Formula; Case; Theory; Remark; Result
a-InGaZnO4 model prepared by cooling at 270 K/ps; "O atom (bonded to 3 In and 1 Zn; 3.82 Å from the defect) at interstitial H (charge +1; as a hydroxyl; nearest metals Ga at 2.4 Å, Zn at 2.5 Å, Zn at 2.6 Å, In at 2.9 Å and Zn at 2.9 Å)"; r²SCAN; "not checked against measurements; a learned potential made the glass; includes a lasting rearrangement of the glass; without the cell's charged background, about 0.2 eV higher per unit of positive charge; with the core hole its sign may differ"; "ΔEB(O 1s, initial state) with respect to the pristine-film O average 0.31 eV; initial-state O 1s core-level binding energy shift relative to the same atom in the defect-free structure 0.09 eV"
the gas-phase dissociation Ti(SiH3)4 → Ti(SiH3)3 + SiH3; -; B2GP-PLYP-D3(BJ)//ωB97X-D3(BJ); not checked against measurements; bond dissociation energy (BDE) at 0 K 1.95 eV
Σ33(118)[1-10] symmetric tilt GB in bcc Nb; -; RPBE; not checked against measurements; work of separation into two free surfaces 3.54 J m⁻²
F-covered Al(110) at a coverage of 26.7 F atoms/nm², starting from the clean surface; reaction 1/2 F2(g) → F(surface), 0.90 nm² cell; RPBE//r2SCAN+rVV10; "r2SCAN+rVV10 missed its lab check; a rebuilt layer, which a real surface needn't reach"; "mean reaction energy between zero coverage and this coverage -4.32 eV; avg. reaction energy, initial coverage 17.8 nm⁻², final coverage as stated -4.50 eV"